{"compound": "Mg2InSbN4(120) surface", "space_group": "#31", "method": "DFT-r2SCAN", "E_surf [J/m^2]": 1.41}
{"compound": "Ag16Al15SbTe8Se24", "space_group": "#1", "method": "HSEsol", "computed band gap Eg [eV]": 1.80}
{"compound": "Hg16Be16OTe31", "space_group": "C2", "method": "HSEsol", "computed band gap Eg [eV]": 1.80}
{"compound": "LuY7Ta24N48", "space_group": "#8", "method": "r2SCANh", "magnetization M [μ_B/atom]": 0.00}
{"compound": "chalcopyrite CuBSe2", "space_group": "#122", "method": "DFT-PBEsol", "modulus of elasticity in shear [GPa]": 53, "Young's modulus E [GPa]": 136}
{"compound": "Ac2SnI2", "space_group": "R-3m", "method": "DFT-r2SCAN", "crystal density [g/cm3]": 5.96, "energy above the convex hull of competing phases [meV atom⁻¹]": -42, "cohesive energy [eV atom⁻¹]": 3.99}
{"compound": "Ba4Cu2Sc2O9(001) surface", "space_group": "#69", "method": "DFT-r2SCAN", "work function φ [eV]": 5.04}
{"compound": "GdTiSbO6", "space_group": "#33", "method": "DFT-r2SCAN", "compression modulus [GPa]": 183}